First-principles data

According to PET-MAD-S 1.6 (machine-learned potential), Y$_{2}$TeS (No. 194) has a ΔE$_{f}$ of -2.0 eV per atom.

At the N12 level, LaRuIn$_{4}$ (No. 51) (remark: doubtful: it includes the strain energy of another functional's geometry) shows a ΔE$_{f}$ of -0.4 eV per atom.

According to vdW-DF-C09, Ti$_{8}$Ta (No. 139) (remark: doubtful: it includes the strain energy of another functional's geometry) has a ΔE$_{f}$ of 0.1 eV per atom.

At the PBEsol level, Y$_{3}$ScAl$_{4}$ (No. 123) shows a ΔE$_{f}$ of -0.4 eV per atom.

At the MS0 level, CsScMnBr6 (P312) (remark: doubtful: it includes the strain energy of another functional's geometry) shows a ΔE$_{f}$ of -1.7 eV per atom.

According to PBEsol, MgY$_{5}$Sc$_{4}$ (No. 123) has a ΔE$_{f}$ of 0.0 eV per atom.

At the rSCAN level, CsRbV$_{2}$N$_{4}$ (No. 216) (remark: doubtful: it includes the strain energy of another functional's geometry) shows a ΔE$_{f}$ of -0.9 eV per atom.

According to r2SCAN, Sr$_{4}$Pd$_{8}$Bi$_{3}$Sb (No. 42) has a ΔE$_{f}$ of -0.7 eV per atom.

According to MS-B86bl, B$_{2}$Al$_{3}$N$_{5}$ (No. 44) has a ΔE$_{f}$ of -1.0 eV per atom.

At the GAM level, In$_{4}$NPAs$_{2}$ (No. 25) shows a ΔE$_{f}$ of 0.1 eV per atom.

At the HSE06 level, Ni$_{5}$Al$_{3}$ (No. 55) (remark: doubtful: it includes the strain energy of another functional's geometry) shows a ΔE$_{f}$ of -0.6 eV per atom.

According to SCAN+rVV10, Ta$_{2}$SiGe$_{3}$ (No. 38) (remark: doubtful: it includes the strain energy of another functional's geometry) has a ΔE$_{f}$ of -0.3 eV per atom.

At the HSE06 level, Sr$_{2}$AuCu (No. 11) (remark: doubtful: it includes the strain energy of another functional's geometry) shows a ΔE$_{f}$ of -0.4 eV per atom.

According to HSE06, LaYPS (No. 160) (remark: doubtful: it includes the strain energy of another functional's geometry) has a ΔE$_{f}$ of -2.1 eV per atom.

According to PBEsol, Zn2CdHgTe4 (I-42m) has a ΔE$_{f}$ of -0.3 eV per atom.

According to PBEsol, Co$_{8}$NiPt$_{2}$ (No. 8) has a ΔE$_{f}$ of 0.0 eV per atom.

At the PBEsol level, La3Ga6SiGe5 (R3) shows a ΔE$_{f}$ of -0.5 eV per atom.

At the LAK level, Tl$_{2}$CSe$_{2}$S (No. 9) (remark: doubtful: it includes the strain energy of another functional's geometry) shows a ΔE$_{f}$ of -0.1 eV per atom.

At the HSE06+D3(BJ) level, a freestanding sheet of Hf$_{2}$Zr$_{2}$S$_{5}$Te$_{3}$ (No. 6) (1L) (remark: doubtful: it includes the strain energy of another functional's geometry) shows a ΔE$_{f}$ of -1.4 eV per atom.

At the r²SCAN+rVV10 level, GeBiSbTe4 (#11) shows a ΔE$_{f}$ of -0.1 eV per atom.

According to r2SCAN, Cs$_{3}$NaAu$_{2}$As$_{2}$ (No. 6) has a ΔE$_{f}$ of -0.6 eV per atom.

At the PET-OMat-S (machine-learned potential) level, InAlS$_{3}$ (No. 161) shows a ΔE$_{f}$ of -0.7 eV per atom.

According to vdW-DF-cx, TiIrCoGe (No. 119) (remark: doubtful: it includes the strain energy of another functional's geometry) has a ΔE$_{f}$ of -0.6 eV per atom.

According to r2SCAN, Ba4GaO (Pmn21) has a ΔE$_{f}$ of -1.0 eV per atom.

At the BEEF-vdW level, La3Zn2Al (P4/mmm) (remark: doubtful: it includes the strain energy of another functional's geometry) shows a ΔE$_{f}$ of -0.4 eV per atom.

According to HSE06, AgCdInSe$_{3}$ (No. 8) has a ΔE$_{f}$ of -0.6 eV per atom.

According to PET-OMat-S (machine-learned potential), NbMo$_{3}$WAl (No. 8) has a ΔE$_{f}$ of -0.1 eV per atom.

At the PBEsol level, TaW$_{3}$Co$_{6}$ (No. 1) shows a ΔE$_{f}$ of 0.0 eV per atom.

According to PBEsol, NaLiTiF$_{6}$ (No. 149) has a ΔE$_{f}$ of -3.2 eV per atom.

At the r2SCAN level, MoWRh$_{4}$ (No. 2) shows a ΔE$_{f}$ of -0.3 eV per atom.

According to HSE06, Hf$_{3}$Zr$_{2}$CN$_{4}$ (No. 139) (remark: doubtful: it includes the strain energy of another functional's geometry) has a ΔE$_{f}$ of -1.7 eV per atom.

At the LDA level, Cu$_{2}$HgSiSe$_{2}$Te$_{2}$ (No. 39) (remark: doubtful: it includes the strain energy of another functional's geometry) shows a ΔE$_{f}$ of -0.1 eV per atom.